{"formula": "Be2Zn3S3Se2", "sg": "R3m, no. 160", "case": "Va_Be[0] defect (next to 3 S and 1 Se), 40 atoms/cell", "xc": "r²SCAN", "remark": "doubtful: the moment doesn't fit the electron count, so bands are partly filled on this k-mesh", "total magnetic moment per cell [μB]": 1.556, "max. atomic spin moment ms [μB]": 0.259}